Relaxed structures from a DFT study of these cases:
- an O vacancy with added NH near the interface of SiO2 on Si(001) (model 2)
- an O vacancy near the interface of SiO2 on Si(001) (model 2)

They can include metastable forms and reference structures, such as a clean host or a free molecule. Learned potentials proposed many of the starting structures, and made any amorphous part.

A periodic cell (H7NO83Si167, charge +2), relaxed in r2SCAN:
258
Lattice="12.1738 0 0 0 12.1738 0 0.0833 -0.0539 29.9199" pbc="T T T"
H 12.158 8.192 0.065
Si 9.085 6.95 0.191
Si 7.022 10.75 0.521
Si 4.134 5.254 0.663
O 7.877 7.934 0.674
Si 0.946 0.406 0.805
O 8.628 5.576 0.92
H 3.532 1.234 1.133
Si 10.08 3.005 1.074
O 3.902 6.807 1.067
Si 11.182 7.754 1.077
Si 4.92 1.762 1.206
Si 0.044 4.091 1.2
O 2.05 11.419 1.151
Si 10.916 11.642 1.25
Si 7.326 8.854 1.922
O 2.996 9.098 1.907
Si 6.156 0.054 2.197
Si 8.753 4.589 2.217
Si 1.148 2.331 2.285
Si 4.753 3.758 2.363
Si 12.072 6.062 2.446
Si 3.562 7.65 2.414
Si 9.93 1.146 2.474
Si 10.997 9.649 2.452
Si 2.521 10.565 2.455
Si 6.754 4.269 3.523
Si 5.613 8 3.519
Si 7.94 0.659 3.627
Si 9.04 9.188 3.627
Si 4.372 11.5 3.613
Si 2.972 3.001 3.666
Si 1.804 6.664 3.703
Si 10.293 5.453 3.812
Si 0.633 10.221 3.831
Si 11.661 1.815 3.862
Si 6.15 6.12 4.889
Si 3.689 1.163 4.967
Si 7.322 2.476 4.98
Si 2.415 4.829 5.042
Si 9.655 7.343 5.032
Si 4.948 9.713 5.009
Si 8.499 10.994 5.014
Si 0.052 12.105 5.123
Si 10.99 3.653 5.152
Si 1.238 8.423 5.156
Si 5.503 1.825 6.337
Si 4.307 5.475 6.303
Si 1.911 0.564 6.407
Si 9.124 3.03 6.415
Si 7.869 6.698 6.406
Si 11.509 7.883 6.431
Si 3.114 9.092 6.405
Si 6.719 10.361 6.407
Si 10.349 11.538 6.407
Si 0.634 4.269 6.477
Si 6.101 0.012 7.734
Si 4.902 3.653 7.701
Si 3.697 7.264 7.738
Si 9.747 1.192 7.756
Si 1.269 2.396 7.758
Si 8.52 4.867 7.757
Si 12.166 6.085 7.809
Si 7.292 8.528 7.759
Si 10.95 9.722 7.777
Si 2.49 10.916 7.766
Si 7.934 0.578 9.107
Si 11.605 1.777 9.102
Si 3.091 3.031 9.101
Si 6.697 4.24 9.117
Si 10.329 5.457 9.145
Si 1.846 6.714 9.114
Si 5.475 7.913 9.129
Si 9.118 9.118 9.123
Si 0.642 10.329 9.113
Si 4.308 11.565 9.119
Si 10.968 3.594 10.446
Si 2.467 4.866 10.434
Si 3.677 1.198 10.48
Si 7.301 2.385 10.458
Si 6.116 6.094 10.462
Si 9.74 7.313 10.477
Si 1.244 8.527 10.502
Si 4.883 9.749 10.493
Si 8.536 10.941 10.487
Si 0.032 12.133 10.493
Si 9.14 2.944 11.8
Si 0.627 4.24 11.767
Si 4.283 5.477 11.806
Si 7.916 6.724 11.839
Si 11.553 7.944 11.833
Si 6.714 10.358 11.848
Si 1.876 0.557 11.866
Si 5.5 1.774 11.865
Si 3.061 9.175 11.872
Si 10.382 11.507 11.855
Si 1.261 2.432 13.122
Si 8.541 4.823 13.06
Si 12.153 6.07 13.083
Si 9.728 1.127 13.205
Si 4.905 3.649 13.153
Si 3.7 7.314 13.151
Si 7.376 8.586 13.225
Si 10.997 9.729 13.297
Si 2.441 10.936 13.34
Si 6.045 12.116 13.27
Si 10.323 5.41 14.426
Si 1.789 6.741 14.381
Si 11.617 1.783 14.452
Si 3.096 2.999 14.497
Si 6.786 4.182 14.487
Si 5.515 7.977 14.527
Si 7.897 0.493 14.609
Si 9.171 9.175 14.69
Si 0.608 10.352 14.747
Si 4.28 11.484 14.754
Si 6.579 6.215 15.627
Si 2.439 4.923 15.651
Si 10.943 3.581 15.751
Si 9.539 7.129 15.816
Si 7.423 2.412 15.859
Si 12.154 0.121 16.012
Si 3.67 1.255 15.97
Si 1.143 8.365 15.969
Si 4.884 9.571 16.154
Si 8.51 10.959 16.171
O 7.991 6.649 16.339
H 5.415 5.932 16.81
Si 0.547 4.435 16.997
Si 10.123 0.241 17.247
Si 5.562 2.015 17.215
Si 3.81 6.003 17.201
Si 11.52 7.289 17.161
Si 9.368 2.592 17.286
Si 3.153 8.316 17.321
Si 1.792 0.876 17.356
O 12.159 5.854 17.622
Si 6.757 9.983 17.584
O 5.209 3.399 18
H 2.175 11.907 18.224
O 6.002 0.914 18.306
O 11.307 8.1 18.534
Si 1.393 2.929 18.566
N 9.128 3.409 18.677
Si 4.165 4.338 18.807
O 2.969 8.636 18.911
O 2.825 3.499 19.149
Si 6.028 11.655 19.058
O 9.866 10.165 19.221
O 8.805 7.839 19.42
Si 7.252 8.373 19.382
Si 10.488 11.649 19.421
O 6.216 7.102 19.475
Si 10.211 8.64 19.578
O 4.534 11.39 19.632
O 0.346 2.829 19.783
O 12.06 11.657 19.869
O 4.857 4.91 20.134
Si 8.881 3.245 20.314
O 7.089 11.724 20.27
Si 2.922 8.374 20.525
O 9.653 0.137 20.633
H 7.016 9.179 20.599
O 7.853 2.025 20.676
Si 5.357 6.362 20.668
O 2.316 0.027 20.8
O 4.029 7.26 20.946
O 1.419 7.968 20.936
O 10.938 8.631 21.004
Si 3.659 11.3 20.994
Si 8.13 0.496 21.081
O 10.263 2.919 21.133
O 8.216 4.545 21.056
Si 0.743 12.081 21.198
Si 11.843 2.718 21.257
O 3.283 9.755 21.257
Si 12.183 7.895 21.737
O 0.141 1.271 21.811
O 11.759 6.343 21.772
O 6.276 6.045 21.959
O 4.565 11.784 22.227
O 0.213 3.832 22.277
O 0.668 10.928 22.299
Si 7.308 4.832 22.362
H 7.978 0.249 22.516
O 6.511 3.485 22.807
Si 12.036 5.259 22.928
O 0.094 8.599 23.201
O 8.206 5.264 23.648
Si 12.219 10.18 23.574
O 1.154 5.787 23.724
Si 4.59 0.034 23.784
O 4.932 1.603 23.803
O 10.715 10.746 23.789
O 10.807 5.271 23.959
Si 6.088 2.666 24.137
O 3.131 11.899 24.413
Si 9.429 4.795 24.609
O 5.708 11.411 24.62
O 9.538 3.18 24.726
O 7.32 1.856 24.827
O 8.208 10.637 24.765
O 6.313 8.886 24.94
O 0.961 10.463 24.885
O 3.231 5.205 25.047
O 5.596 6.356 24.97
Si 9.726 11.1 25.02
O 9.659 0.54 25.227
O 5.486 3.738 25.177
Si 1.646 5.399 25.195
Si 6.724 10.397 25.332
Si 8.826 1.918 25.43
Si 4.737 5.107 25.536
Si 2.386 10.96 25.489
O 0.962 3.975 25.614
Si 6.058 7.609 25.878
O 3.323 9.699 25.88
O 9.257 5.463 26.082
O 1.274 6.619 26.2
O 10.308 10.189 26.226
O 2.908 2.408 26.54
O 7.408 7.256 26.697
O 0.447 1.552 26.825
Si 1.384 2.898 26.755
O 2.146 11.737 26.885
O 8.761 2.229 27.018
O 4.888 7.924 26.952
O 6.67 10.544 26.97
H 3.641 2.674 27.104
O 4.727 5.193 27.157
Si 8.305 6.036 27.253
Si 3.741 8.996 27.285
O 12.026 8.505 27.505
Si 1.1 7.434 27.585
Si 11.133 9.874 27.564
Si 0.904 0.225 27.665
O 7.325 4.834 27.754
O 2.438 8.29 27.933
O 12.001 11.211 27.872
O 5.455 2.936 28.081
O 1.19 3.684 28.144
Si 5.795 4.529 28.154
O 5.509 0.305 28.259
O 4.411 10.068 28.321
Si 5.824 10.877 28.331
O 9.288 0.148 28.494
Si 8.879 1.718 28.524
O 9.168 6.607 28.512
O 0.928 6.281 28.738
O 10.008 9.775 28.763
Si 5.877 1.685 29.027
O 1.285 0.738 29.165
O 7.469 1.813 29.31
Si 1.337 4.792 29.281
O 9.891 2.637 29.394
O 5.529 5.124 29.63
Si 9.396 11.085 29.567
O 2.899 4.738 29.769

A periodic cell (H7NO83Si167), relaxed in r2SCAN:
258
Lattice="12.1738 0 0 0 12.1738 0 0.0833 -0.0539 29.9199" pbc="T T T"
H 12.132 8.186 0.06
Si 9.073 6.953 0.203
Si 7.028 10.747 0.535
Si 4.12 5.246 0.667
O 7.855 7.932 0.664
Si 0.94 0.404 0.813
O 8.616 5.575 0.921
H 3.53 1.229 1.121
Si 10.071 3.006 1.083
O 3.873 6.798 1.054
Si 11.17 7.755 1.088
O 2.05 11.418 1.139
Si 4.915 1.759 1.214
Si 0.034 4.093 1.217
Si 10.915 11.639 1.252
Si 7.32 8.843 1.937
O 2.994 9.097 1.882
Si 6.153 0.053 2.206
Si 8.743 4.588 2.222
Si 1.141 2.33 2.294
Si 4.744 3.755 2.369
Si 3.548 7.647 2.409
Si 2.52 10.561 2.45
Si 9.93 1.147 2.476
Si 12.061 6.065 2.458
Si 11 9.653 2.462
Si 6.748 4.267 3.526
Si 5.596 7.996 3.501
Si 7.938 0.656 3.628
Si 9.039 9.184 3.616
Si 4.362 11.493 3.607
Si 2.965 2.999 3.675
Si 1.804 6.671 3.697
Si 10.28 5.452 3.815
Si 0.643 10.218 3.823
Si 11.655 1.806 3.87
Si 6.14 6.12 4.888
Si 3.688 1.158 4.969
Si 7.319 2.472 4.982
Si 2.401 4.833 5.043
Si 9.647 7.344 5.037
Si 4.948 9.71 5.008
Si 8.501 10.989 5.011
Si 0.058 12.101 5.124
Si 10.98 3.649 5.152
Si 1.231 8.424 5.161
Si 5.499 1.82 6.341
Si 4.303 5.471 6.298
Si 1.906 0.557 6.41
Si 9.121 3.025 6.42
Si 7.866 6.694 6.397
Si 11.51 7.88 6.425
Si 3.114 9.087 6.394
Si 6.714 10.352 6.396
Si 10.345 11.532 6.398
Si 0.627 4.265 6.477
Si 6.108 0.003 7.731
Si 4.897 3.65 7.704
Si 3.693 7.263 7.733
Si 9.748 1.184 7.758
Si 1.264 2.393 7.76
Si 8.511 4.864 7.758
Si 12.152 6.082 7.809
Si 7.289 8.522 7.758
Si 10.949 9.72 7.774
Si 2.497 10.913 7.765
Si 7.93 0.572 9.108
Si 11.6 1.772 9.105
Si 3.087 3.026 9.101
Si 6.7 4.236 9.119
Si 10.329 5.452 9.147
Si 1.847 6.706 9.107
Si 5.477 7.905 9.122
Si 9.117 9.113 9.115
Si 0.636 10.326 9.103
Si 4.308 11.558 9.114
Si 2.462 4.864 10.437
Si 3.685 1.192 10.48
Si 7.302 2.379 10.464
Si 10.962 3.591 10.454
Si 6.112 6.088 10.467
Si 9.735 7.31 10.478
Si 1.242 8.527 10.492
Si 4.885 9.739 10.485
Si 8.537 10.933 10.488
Si 0.036 12.129 10.496
Si 9.14 2.941 11.805
Si 0.63 4.236 11.766
Si 4.287 5.47 11.807
Si 7.921 6.717 11.844
Si 11.557 7.939 11.829
Si 6.704 10.352 11.843
Si 1.878 0.552 11.857
Si 5.497 1.772 11.865
Si 3.06 9.17 11.861
Si 10.375 11.51 11.855
Si 1.262 2.423 13.12
Si 8.54 4.816 13.077
Si 12.151 6.068 13.084
Si 3.695 7.312 13.143
Si 9.726 1.127 13.217
Si 4.91 3.645 13.165
Si 7.374 8.584 13.224
Si 10.998 9.728 13.291
Si 2.444 10.931 13.335
Si 6.05 12.109 13.269
Si 11.624 1.784 14.443
Si 10.338 5.395 14.43
Si 1.796 6.737 14.375
Si 3.097 2.993 14.489
Si 6.788 4.166 14.498
Si 5.513 7.971 14.522
Si 7.88 0.5 14.606
Si 9.172 9.176 14.687
Si 0.605 10.354 14.742
Si 4.27 11.486 14.747
Si 2.445 4.918 15.649
Si 6.586 6.208 15.616
Si 10.955 3.565 15.771
Si 9.545 7.125 15.803
Si 7.44 2.408 15.893
Si 12.147 0.125 16.008
Si 3.664 1.256 15.975
Si 1.146 8.365 15.958
Si 4.881 9.571 16.145
Si 8.52 10.972 16.163
O 7.994 6.654 16.332
H 5.426 5.953 16.819
Si 0.562 4.441 16.988
Si 10.112 0.287 17.233
Si 5.552 2.01 17.191
Si 3.818 6.003 17.186
Si 11.525 7.288 17.15
Si 1.781 0.88 17.347
Si 9.365 2.657 17.283
Si 3.154 8.312 17.311
O 12.171 5.861 17.618
Si 6.76 9.993 17.569
O 5.207 3.399 17.985
H 2.165 11.917 18.224
O 5.971 0.92 18.312
O 11.313 8.093 18.532
Si 1.394 2.937 18.561
N 9.206 3.455 18.696
Si 4.167 4.337 18.789
O 2.968 8.628 18.91
Si 6.032 11.659 19.047
O 2.828 3.503 19.154
O 9.892 10.177 19.206
O 8.807 7.862 19.426
Si 7.251 8.392 19.37
Si 10.496 11.673 19.393
O 6.227 7.11 19.479
Si 10.22 8.652 19.565
O 4.546 11.365 19.641
O 0.362 2.836 19.798
O 12.067 11.679 19.862
O 4.866 4.909 20.12
Si 8.915 3.262 20.295
O 7.093 11.741 20.264
Si 2.926 8.363 20.518
O 9.663 0.135 20.626
H 7.008 9.192 20.592
O 7.873 2.042 20.664
Si 5.364 6.357 20.656
O 2.328 0.02 20.81
O 4.035 7.253 20.947
O 1.425 7.954 20.943
O 10.945 8.638 20.997
Si 3.666 11.284 20.993
Si 8.142 0.515 21.061
O 8.244 4.552 21.071
O 10.269 2.913 21.177
Si 0.748 12.09 21.19
Si 11.85 2.722 21.262
O 3.277 9.742 21.262
Si 12.182 7.897 21.731
O 0.162 1.278 21.822
O 11.749 6.347 21.78
O 6.276 6.035 21.957
O 4.568 11.761 22.235
O 0.226 3.837 22.289
O 0.661 10.931 22.291
Si 7.315 4.826 22.355
H 7.988 0.265 22.499
O 6.515 3.477 22.801
Si 12.029 5.26 22.931
O 0.092 8.603 23.197
Si 12.217 10.184 23.565
O 8.191 5.258 23.663
O 1.139 5.798 23.737
Si 4.594 0.027 23.785
O 4.937 1.596 23.796
O 10.713 10.747 23.79
O 10.797 5.27 23.961
Si 6.089 2.663 24.129
O 3.135 11.902 24.42
Si 9.42 4.793 24.614
O 5.71 11.41 24.633
O 9.537 3.178 24.734
O 7.317 1.857 24.832
O 8.206 10.63 24.771
O 6.308 8.884 24.947
O 0.962 10.469 24.877
O 3.225 5.208 25.043
O 5.587 6.356 24.972
Si 9.724 11.097 25.022
O 9.654 0.537 25.231
O 5.476 3.736 25.163
Si 1.64 5.402 25.202
Si 6.724 10.393 25.345
Si 8.823 1.917 25.437
Si 4.731 5.103 25.534
Si 2.383 10.963 25.49
O 0.96 3.975 25.616
Si 6.051 7.606 25.883
O 3.317 9.699 25.884
O 9.252 5.462 26.088
O 1.275 6.618 26.213
O 10.31 10.184 26.223
O 2.901 2.427 26.566
O 7.401 7.25 26.699
O 0.444 1.552 26.822
Si 1.372 2.905 26.768
O 2.142 11.742 26.884
O 8.759 2.228 27.023
O 4.879 7.922 26.953
O 6.672 10.536 26.979
H 3.627 2.681 27.146
O 4.721 5.184 27.152
Si 8.298 6.032 27.263
Si 3.738 9.001 27.292
O 12.023 8.505 27.506
Si 1.097 7.434 27.599
Si 11.127 9.874 27.57
Si 0.9 0.227 27.671
O 7.314 4.829 27.751
O 2.434 8.297 27.938
O 11.999 11.211 27.864
O 5.447 2.929 28.081
O 1.15 3.694 28.147
Si 5.784 4.521 28.158
O 5.517 0.302 28.26
O 4.413 10.071 28.321
Si 5.834 10.873 28.351
O 9.28 0.149 28.495
Si 8.877 1.719 28.533
O 9.159 6.604 28.518
O 0.93 6.283 28.749
O 9.999 9.78 28.759
Si 5.872 1.682 29.038
O 1.279 0.742 29.166
O 7.464 1.824 29.309
Si 1.324 4.787 29.3
O 9.888 2.641 29.394
O 5.517 5.122 29.628
Si 9.392 11.089 29.58
O 2.896 4.716 29.752

A periodic cell (H7NO83Si167, charge -2), relaxed in r2SCAN:
258
Lattice="12.1738 0 0 0 12.1738 0 0.0833 -0.0539 29.9199" pbc="T T T"
H 12.117 8.189 0.054
Si 9.068 6.95 0.201
Si 7.024 10.745 0.536
Si 4.114 5.244 0.666
O 7.849 7.927 0.661
Si 0.938 0.406 0.814
O 8.613 5.568 0.912
O 3.862 6.796 1.048
H 3.529 1.23 1.11
Si 10.065 3.006 1.085
Si 11.163 7.755 1.09
O 2.047 11.418 1.135
Si 4.913 1.758 1.217
Si 0.029 4.094 1.224
Si 10.911 11.639 1.253
Si 7.317 8.84 1.939
O 2.991 9.099 1.873
Si 6.149 0.052 2.21
Si 8.739 4.59 2.224
Si 1.138 2.33 2.297
Si 4.741 3.756 2.369
Si 3.543 7.649 2.408
Si 9.925 1.147 2.476
Si 12.058 6.068 2.461
Si 10.995 9.654 2.464
Si 2.516 10.561 2.45
Si 6.745 4.27 3.529
Si 5.59 7.997 3.5
Si 7.935 0.657 3.633
Si 9.033 9.186 3.619
Si 4.355 11.494 3.611
Si 2.961 3.002 3.68
Si 1.801 6.677 3.7
Si 10.275 5.457 3.817
Si 0.64 10.221 3.825
Si 11.65 1.809 3.874
Si 6.137 6.124 4.891
Si 3.684 1.161 4.975
Si 7.315 2.474 4.987
Si 2.398 4.839 5.046
Si 9.642 7.347 5.043
Si 4.944 9.712 5.011
Si 8.498 10.991 5.019
Si 0.055 12.104 5.13
Si 10.976 3.654 5.155
Si 1.228 8.429 5.167
Si 5.495 1.824 6.349
Si 4.3 5.475 6.303
Si 1.902 0.562 6.419
Si 9.117 3.03 6.425
Si 7.861 6.699 6.403
Si 11.507 7.884 6.431
Si 3.111 9.091 6.401
Si 6.709 10.356 6.403
Si 10.344 11.535 6.408
Si 0.624 4.273 6.48
Si 6.103 0.005 7.742
Si 4.896 3.656 7.712
Si 3.692 7.268 7.74
Si 9.743 1.19 7.764
Si 1.263 2.405 7.766
Si 8.506 4.869 7.766
Si 12.15 6.087 7.817
Si 7.285 8.527 7.766
Si 10.95 9.722 7.786
Si 2.497 10.918 7.775
Si 7.924 0.58 9.118
Si 11.595 1.787 9.107
Si 3.086 3.036 9.111
Si 6.695 4.246 9.131
Si 1.847 6.71 9.115
Si 5.475 7.908 9.134
Si 9.113 9.119 9.123
Si 0.642 10.323 9.118
Si 4.304 11.559 9.131
Si 10.324 5.46 9.154
Si 3.687 1.202 10.491
Si 7.294 2.386 10.476
Si 10.947 3.598 10.465
Si 2.467 4.874 10.45
Si 6.11 6.095 10.486
Si 9.727 7.317 10.488
Si 1.262 8.526 10.514
Si 4.884 9.739 10.504
Si 8.525 10.938 10.495
Si 0.038 12.143 10.487
Si 9.118 2.973 11.827
Si 0.624 4.245 11.764
Si 4.287 5.48 11.832
Si 11.558 7.946 11.826
Si 10.375 11.534 11.837
Si 1.876 0.555 11.858
Si 5.492 1.788 11.884
Si 7.918 6.732 11.863
Si 3.086 9.137 11.907
Si 6.706 10.336 11.864
Si 1.258 2.429 13.117
Si 8.49 4.832 13.112
Si 12.146 6.074 13.086
Si 9.711 1.139 13.213
Si 4.923 3.663 13.191
Si 3.764 7.303 13.228
Si 7.353 8.576 13.264
Si 11.018 9.765 13.261
Si 2.458 10.932 13.332
Si 6.045 12.109 13.266
Si 11.608 1.807 14.434
Si 10.317 5.424 14.419
Si 1.802 6.723 14.368
Si 3.076 3.03 14.484
Si 7.865 0.516 14.608
Si 6.733 4.284 14.566
Si 9.199 9.213 14.631
Si 5.62 7.825 14.667
Si 0.619 10.362 14.731
Si 4.28 11.469 14.752
Si 2.418 4.928 15.687
Si 10.901 3.581 15.758
Si 9.551 7.191 15.766
Si 3.655 1.262 15.938
Si 7.394 2.445 15.85
Si 1.184 8.372 15.938
Si 12.151 0.143 15.988
Si 6.509 6.059 16.123
Si 4.876 9.532 16.125
Si 8.521 10.97 16.136
O 8.035 6.866 16.304
Si 0.508 4.457 16.947
Si 4.07 5.988 16.951
Si 11.538 7.328 17.094
Si 10.103 0.295 17.194
Si 5.533 2.006 17.17
Si 9.315 2.649 17.248
Si 1.778 0.926 17.325
Si 3.191 8.195 17.266
H 6.761 5.335 17.412
Si 6.763 9.971 17.534
O 12.128 5.882 17.582
O 5.141 3.3 18.062
O 6.022 0.877 18.23
H 2.143 11.968 18.216
Si 1.373 3.003 18.526
O 11.34 8.133 18.493
N 9.209 3.398 18.697
Si 4.147 4.425 18.673
O 2.982 8.548 18.873
Si 6.048 11.643 19.001
O 2.772 3.641 19.103
O 9.891 10.191 19.204
Si 7.284 8.415 19.343
O 8.835 7.86 19.409
Si 10.495 11.689 19.355
O 6.242 7.163 19.515
Si 10.238 8.661 19.524
O 4.553 11.4 19.616
O 0.372 2.839 19.795
O 12.063 11.69 19.85
O 4.838 4.959 20.048
O 7.084 11.752 20.246
Si 8.916 3.248 20.289
Si 2.933 8.346 20.474
O 9.666 0.155 20.595
Si 5.354 6.37 20.629
H 7.087 9.238 20.561
O 7.872 2.046 20.717
O 2.328 0.04 20.807
O 1.435 7.941 20.936
Si 3.661 11.289 20.948
Si 8.144 0.504 21.043
O 4.045 7.276 20.986
O 10.959 8.643 20.967
O 8.247 4.548 21.065
Si 11.854 2.73 21.245
O 10.272 2.933 21.192
O 3.251 9.753 21.195
Si 0.746 12.107 21.168
Si 12.188 7.899 21.699
O 0.158 1.286 21.822
O 11.741 6.352 21.777
O 6.249 6.009 21.946
O 4.553 11.734 22.222
O 0.231 3.838 22.292
Si 7.3 4.82 22.329
O 0.659 10.952 22.282
H 8.006 0.215 22.478
O 6.51 3.467 22.796
Si 12.019 5.26 22.918
O 0.09 8.607 23.174
Si 12.216 10.186 23.538
O 8.169 5.25 23.654
O 1.12 5.802 23.744
Si 4.587 0.012 23.759
O 4.932 1.581 23.786
O 10.709 10.745 23.784
O 10.785 5.266 23.951
Si 6.081 2.653 24.113
O 3.133 11.899 24.418
Si 9.404 4.791 24.594
O 5.701 11.399 24.621
O 9.525 3.177 24.733
O 7.304 1.852 24.836
O 8.202 10.619 24.772
O 6.301 8.877 24.946
O 0.954 10.465 24.864
O 3.212 5.202 25.045
O 5.577 6.349 24.97
Si 9.72 11.093 25.011
O 9.643 0.533 25.228
O 5.459 3.723 25.153
Si 1.627 5.399 25.198
Si 6.716 10.389 25.335
Si 8.812 1.914 25.43
Si 4.722 5.092 25.523
Si 2.372 10.959 25.476
O 0.953 3.971 25.62
Si 6.04 7.599 25.879
O 3.305 9.695 25.879
O 9.239 5.462 26.075
O 1.269 6.612 26.22
O 10.306 10.185 26.218
O 2.891 2.424 26.586
O 7.387 7.244 26.701
O 0.436 1.55 26.825
Si 1.36 2.906 26.775
O 4.867 7.918 26.949
O 2.131 11.736 26.874
O 8.755 2.223 27.019
O 6.663 10.534 26.971
O 4.716 5.175 27.144
H 3.618 2.692 27.159
Si 8.292 6.027 27.256
Si 3.729 9.002 27.287
O 12.015 8.503 27.503
Si 1.09 7.432 27.602
Si 11.119 9.874 27.566
Si 0.897 0.223 27.669
O 7.308 4.822 27.747
O 2.426 8.299 27.937
O 11.995 11.207 27.863
O 5.441 2.925 28.082
O 1.128 3.698 28.15
Si 5.778 4.518 28.155
O 5.514 0.301 28.258
O 4.407 10.071 28.314
Si 5.832 10.871 28.349
O 9.279 0.149 28.494
Si 8.875 1.719 28.53
O 9.151 6.6 28.511
O 0.927 6.284 28.753
O 9.991 9.781 28.754
Si 5.867 1.679 29.041
O 1.279 0.737 29.162
O 7.461 1.823 29.303
Si 1.316 4.786 29.308
O 9.883 2.645 29.391
O 5.509 5.126 29.62
Si 9.388 11.09 29.582
O 2.895 4.712 29.74
